Computed values

Task: estimate the PBE-D4 result for SiO₂ (AFI) at T = 250 K and p = 1 bar (adsorption from 10% CF₄ in N₂, desorption down to 0.02 bar).
Answer: working capacity 0.214 mmol/g